{"compound": "Cr-Pt compound CrPt7", "space_group": "I4/mmm, #139", "system": "uniaxial strain ∥ [001]: -1.5%", "method": "PBEsol+DMFT", "largest lasting moment of a d shell in the paramagnet [μB]": 3.333, "largest instantaneous moment of a d shell [μB]": 3.616}
{"compound": "C14H16As2S6", "space_group": "P-1, #2", "system": "under 4 GPa pressure", "method": "r²SCAN+rVV10+SOC", "volume [Å³/atom]": 9.9}